Computed values

Task: estimate the r²SCAN result for ordered Ba0.5Sr0.5Pd (#225).
Answer: formation energy from the elements -0.50 eV per atom

Task: estimate the r²SCAN result for Sr(SCN)2 (#15).
Answer: total magnetic moment per atom 0.00 μ_B/atom